[LAK on r2SCAN geometries] amorphous ternary oxide containing indium and gallium in a mole ratio of 2 to 1, O atom (bonded to 3 Ga at 1.84 to 2.13 Å), sample 3, generated by quenching, no defect introduced (remark: such values missed their lab check; a learned potential made the glass): quadrupole coupling C_Q of ¹⁷O = 4.68 MHz
[r2SCAN meta-GGA] niobium disilicide (NbSi2) [P6222], vacancy-mediated Ir diffusion, substitutional on the Nb site, paired with V_Nb (remark: not checked against measurements; an upper bound; activation energies built on it missed their lab check): migration barrier (along [010]) = 5.05 eV, upper bound on the migration barrier (in all three dimensions) = 5.22 eV, top of the highest hop in which the guest moves (above the lowest guest-vacancy pair) = 4.27 eV
[ωB97M-V/SMD//B3LYP-D4 with 12 explicit outer waters] the aqueous equilibrium [Ru(C2O4)2(H2O)2]⁻ ⇌ [Ru(C2O4)2(OH)(H2O)]²⁻ + H⁺, ligand, in any protonation state: oxalate (remark: this method missed its lab check; the method's mean absolute error on like measurements is 1.6 log units): pKa at 25 °C = 7.9, standard Gibbs energy of reaction at 25 °C = 45.1 kJ/mol
[PBEsol on rescaled r2SCAN geometries] tantalum carbide (TaC) [Fm-3m], isolated 0.89 nm thick (100) slab, 4-layer slab (remark: this method missed its lab check on elements' work functions): work function = 3.62 eV
[PW6B95-D3(BJ)//ωB97X-D3(BJ)] the gas-phase ligand exchange Ti(CH3)2CpCl + Al(CH3)3 → Ti(CH3)3Cp + Al(CH3)2Cl (remark: not checked against measurements): reaction enthalpy at 298 K = 34.0 kJ/mol
[transition-state theory on ωB97M-V//r2SCAN+rVV10] bare bixbyite In2O3(111), ligand transfer O* + SOF2 → O-SOF* + F*, which hands F to a top In atom (originally bonded to 5 O), 1.78 nm² cell (remark: not checked against measurements; a higher saddle may lie on the way): log10 of the rate of crossing the barrier in s⁻¹ (from the gas at 1 Torr, per free site, 250 °C) = 0.1, log10 of the rate of crossing the barrier in s⁻¹ (from the gas at 1 Torr, per free site, 350 °C) = 0.2
[r2SCAN ΔSCF on HSE06 geometries] SiO2 on Si(110), Si atom (bonded to 1 H at 1.51 Å, 1 O at 1.68 Å and 2 Si at 2.32 to 2.35 Å; bonded to the added H; 0.3 Å into the Si from the interface) at interstitial H (charge -1; 1.1 Å into the amorphous SiO2 from the interface) in a stack (remark: atoms' shifts narrowly missed their lab check; one small model of the interface; the frozen core made Si's shifts 12% too large in test molecules): core-level Si 2p binding-energy shift (relative to the same atom without the defect) = -0.66 eV
[HSE06 hybrid DFT] germanium vacancy (V_Ge) in the vicinity of the Ge(001)-GeO2 interface, 3.5 Å into the Ge from interface 1, at a site bonded to 4 Ge (remark: one site in one model; this method missed its lab check): isotropic Ge-73 hyperfine coupling of the atom with the most spin (charge state +1) = -116.8 MHz